When substitutional Er on the Ge site in rutile GeO2 is calculated with DD-RSH-CAM (remark: a charge may not be stable; this method missed its lab check on levels), the zero phonon line (electron capture at charge 0) is 3.71 eV, the relaxation energy (electron capture at charge 0) is 1.59 eV, the mean phonon energy (electron capture at charge 0) is 59 meV, the lower bound on the Huang Rhys factor (electron capture at charge 0) is 26.8, the classical barrier to nonradiative capture (electron capture at charge 0) is 0.71 eV and the emission peak if radiative (electron capture at charge 0) is 2.12 eV. We ran r2SCAN-D4/SMD//B3LYP-D4 with no outer waters on the aqueous conversion of [Ru(HO2)2(H2O)4]²⁺ (octahedral, triplet, ligand bound by 2 O, protonated at O ×2) to [Ru(HO2)2(H2O)4]²⁺ (octahedral, singlet, ligand bound by 2 O, protonated at O ×2) (ligand, in any protonation state: peroxide) (remark: not checked against measurements; a ligand is largely a radical, so the oxidation state is only formal) and found that its standard Gibbs energy change at 25 °C is -25.9 kJ/mol.